4H-SiC (P63mc) with Zn on 2.78% of the Si sites (1.3×10²¹ cm⁻³), periodic array of neutral dopants, site beside 4 C (hexagonal), at the undoped r2SCAN lattice, a competing form, moved to the site beside 4 C (quasi-cubic), site symmetry 3m | DFT-r2SCAN (remark: not checked against measurements) | energy with respect to the energetically favoured geometry of site symmetry 3m: 0.05 eV | avg. NN bond length at the Zn atom: 2.034 Å | minimum nearest-neighbour distance of Zn: 1.987 Å | maximum Zn–ligand bond length: 2.049 Å | distance of Zn from the ideal lattice position: 0.05 Å | total moment μ_tot per dopant: 0.12 Bohr magnetons
4H-SiC (P63mc) with a substitutional Cd concentration of 1.3×10²¹/cm³ (2.78% of C lattice sites), periodic array of neutral dopants, site beside 4 Si (hexagonal), at the undoped r2SCAN lattice, a competing form, moved to the site beside 4 Si (quasi-cubic), site symmetry 3m | DFT-r2SCAN (remark: not checked against measurements) | energy with respect to the energetically favoured geometry of site symmetry 3m: 0.20 eV | avg. NN bond length at the Cd atom: 2.251 Å | minimum nearest-neighbour distance of Cd: 2.228 Å | maximum Cd–ligand bond length: 2.259 Å | distance of Cd from the ideal lattice position: 0.08 Å | total moment μ_tot per dopant: 0.20 Bohr magnetons